aqueous oxidation of the Ge-H bond in GeH3-H by H2O2 with HCl, +3 explicit H2O, [preassociated etchant] = 1 M, one-step oxidation
functional: PBE0-D3(BJ)/SMD//B3LYP-D4
remark: this method missed its lab check; B3LYP-D4 and ωB97M-V disagree, so the saddle may be misplaced; ωB97M-V's barriers for Ge and SiGe are far above those from measured etch rates
activation free energy at 25 °C (largest rise from the reactants or any earlier minimum): 109.4 kJ/mol
log₁₀(k_TST/s⁻¹) per bond (25 °C, [preassociated etchant] = 1 M): -6.4

indium-doped wurtzite ZnO (8.33% of the cation sites) with 4.17% compensating cation vacancies, fully relaxed, one Zn42In4O48 SQS, lowest unconstrained polarization switching pathway found for 48 f.u.
functional: r2SCAN
remark: not checked against measurements
switching barrier Eb: 42.1 meV per formula unit

Al(111) (clean surface), C atom (bonded to 3 H and N; one of 6 alike) of intact adsorbed ZrCp(NMe2)3, adsorbed at a surface density of 0.91 × 10¹⁴ per cm²
functional: r2SCAN on r2SCAN+rVV10 geometries
remark: partly dissociated, with a bond stretched by over 18%; the hole is probably overscreened in this small cell
net Bader charge of the core-ionized carbon atom, core-hole charge included: -0.80 e
adsorbate Bader electron gain in the core-hole state (overstates charge transfer): 0.65

GaN(10-10) slab with each top Ga terminated by a single NH2 and each top N by a single H, adsorbed product of the step NH2* + N2H4 → NHNH2* + NH3, adsorbed at a surface density of 1.01 × 10¹⁴ per cm²
functional: r2SCAN on r2SCAN+rVV10 geometries
remark: the product may have lower forms
adsorption-induced vacuum level shift ΔE_vac (relative to the surface without adsorbate): -0.18 eV

CoCl2 + N2H4 → Co(NH2)2Cl2 (gas phase, oxidative addition)
functional: ωB97X-D3(BJ)
remark: a ground state's spin is unsure
distance between the formerly bonded N atoms in the product: 2.87 Å
MBO of the cleaved N–N bond in the product: 0.06
shorter new Co-N bond length in the product: 1.92 Å
product Co-N Mayer bond order, shorter of the new bonds: 0.74
interatomic distance of the longer new Co-N bond in the product: 1.93 Å
product Co-N Mayer bond order, longer of the new bonds: 0.72

a free-standing (001) film of 6 cation layers cut from antipolar orthorhombic (Pbca) HfO2, indexed on a 10.0 × 5.2 × 5.0 Å cell, with 5 H2O taken up on each face per 52 Å² cell
functional: one-shot HSE06 on r2SCAN+rVV10 orbitals and geometries
remark: the same calculation in r2SCAN+rVV10 missed its lab check; the bare film is only metastable
mean H2O uptake energy per molecule, relative to the adsorbate-free film (negative if downhill): -1.235 eV

Si(100)-(2×1):Cl with one Cl per dimer atom, etch step (*Si)2(*SiCl)CCl → the surface without it + CCl2(g) (CCl2 leaving, with its neighbour's Cl; C in place of the reacting Si atom), simulation cell of 1.18 nm²
functional: HSE06-D3(BJ)//r2SCAN+rVV10
remark: its k-points omit Γ, so the gap may be too wide
computed initial thin-slab band gap including surface states: 1.91 eV
highest occupied level of the slab relative to the vacuum level before reaction: -6.50 eV
vacuum-referenced lowest unoccupied eigenvalue of the slab prior to the step: -4.59 eV

4H-SiC (space group P63mc), Sc on Si's site next to interstitial F, 4H polytype, charge -1, spin 1/2, on the quasi-cubic site of Si, about C1 symmetry, nucleus: Si with 1 F at 1.88 Å and 4 C at 1.89 to 1.97 Å, 1.92 Å from the atom with the most spin
functional: DD-PBE0 on HSE06 geometries
remark: this charge is never the stable one
N↑ − N↓ in the atom's Voronoi cell: 0.001 electrons

amorphous oxide of Ga and Zn in the atomic ratio 5:1, O atom (bonded to 3 Ga; 2.89 Å from the defect) at interstitial H (charge -1; as a hydroxyl; nearest metals Ga at 2.4 Å, Ga at 2.6 Å, Zn at 2.6 Å, Ga at 2.7 Å and Zn at 2.9 Å)
functional: HSE06 on r2SCAN geometries
remark: such values missed their lab check; a learned potential made the glass; metals trap two of the electrons; includes a lasting rearrangement of the glass
¹⁷O quadrupole coupling C_Q (eQV_zz/h): 5.84 MHz

gaseous SeF5, name: selenium pentafluoride
functional: binary-encounter-Bethe (BEB) theory on G0W0 levels//ωB97X-D3(BJ)
remark: this method missed its lab check
peak total electron-impact ionisation cross-section: 8.85 Å²

trigonal Al3Ni2 (space group P-3m1, #164), freestanding 0.61-nm-diameter nanowire oriented along the [10-10] direction, 15 atoms per unit cell, composition Al9Ni6
functional: PBEsol on rescaled r2SCAN geometries
Fermi-level DOS per atom: 0.268 states/(eV atom)

dissociation of adsorbed H2O2 into 2 adsorbed OH on Rh(111) with 3.0 preadsorbed PF3 per nm², in-plane cell area 1.01 nm²
functional: optB88-vdW//rev-vdW-DF2
remark: the same calculation in rev-vdW-DF2 missed its lab check on clean surfaces' barriers
barrier height from the adsorbed reactant to the transition state: 0.10 eV
reverse activation energy relative to the separately adsorbed products: 2.89 eV